Computed values

Q: What does GGA-PBE give for AlNi3Mn5Mo3 (P3m1, no. 156)?
A: The formation energy is -0.09 eV/atom.

Q: What does r2SCAN+rVV10 give for Cd3GeO4 (Cm, no. 8)?
A: The volumetric mass density is 7.215 g/cm^3, the mean nearest-neighbour distance is 2.083 Å, the lattice constant a is 4.613 Å, the cell length b is 4.466 Å, the cell parameter along the c axis is 10.76 Å and the lattice angle β of the conventional cell is 100.4 deg.

Q: What does GGA-PBEsol give for AlTaHfC (P-3m1, no. 164) (+2.4% strain applied along the [0001] axis)?
A: The DOS within ~0.2 eV of E_F is 0.333 states/eV per atom.

Task: estimate the r²SCAN result for Li2MnN2 (P-3m1) (+0.75% uniaxial strain along [1-100]).
Answer: average strain perpendicular to the loading direction -0.204 %

Task: estimate the GGA-PBEsol result for TaPb2BiO6 (Pmm2, no. 25).
Answer: calculated energy band gap 1.36 eV

Q: What does HSEsol give for RuHfPb2O6 (P4/mmm, no. 123) (remark: doubtful)?
A: The maximum local spin moment is 1.233 μB.

Q: What does optB88-vdW give for HfTi4N5 (Immm)?
A: The calculated energy band gap is 0.00 eV.

Q: What does GGA-PBEsol give for LuYNi4Si4 (C2/m)?
A: The atomic volume is 14.3 Å^3/atom.

Task: estimate the GGA-PBE result for Y2GeSiO7 (Cm, no. 8) (-1.5% strain applied along the [001] axis).
Answer: effective mass of electrons 0.48 m₀

Q: What does SevenNet-0 (machine-learned potential) give for NiPt3Ge2Si2 (Pm, no. 6)?
A: The atomic volume is 15.4 Å^3/atom.

Q: What does GGA-PBE give for β-tridymite SiO2 (P63/mmc) (remark: doubtful)?
A: The hole effective mass (harmonic mean over directions) is 1.502 m₀.

Task: estimate the GGA-PBE result for rock-salt InN (in the unit cell of ZrN).
Answer: calculated energy band gap 0.28 eV
Experimentally, unstrained InN (P63mc) has a band gap of 0.68 eV (300 K, direct).

Task: estimate the GGA-PBEsol result for NiPtTi2Si2 (P21/m, no. 11) (shear strain of +3.38% between the [100] and [010] directions).
Answer: energy difference ΔE with respect to the unstrained lattice 6.412 meV per atom and shear stress τ 4.396 GPa

Task: estimate the MACE-MPA-0 (machine-learned potential) result for In5NP2As2 (R3m).
Answer: c44 20.61 GPa, Poisson's ratio from the Hill-averaged bulk and shear moduli 0.337, Vickers hardness predicted by an empirical model 3.639 GPa, polycrystalline longitudinal elastic wave velocity v_l 4.331 km s⁻¹, shear sound speed (polycrystalline) 2.148 km s⁻¹ and θ_D from the mean sound velocity 244.1 K

Task: estimate the GGA-PBEsol result for PbCaF4 (R-3m) (remark: without LO-TO splitting).
Answer: highest phonon wavenumber at q = 0 (without LO–TO splitting) 320 cm^-1

Q: What does PET-MAD-S 1.6 (machine-learned potential) give for HgK2As (P63/mmc, no. 194)?
A: The Hill shear modulus is 5.45 GPa, the polycrystalline Young's modulus (Hill) is 14.98 GPa, the c11 is 31.45 GPa, the c12 is 29.27 GPa, the c13 is 6.63 GPa and the c33 is 33.65 GPa.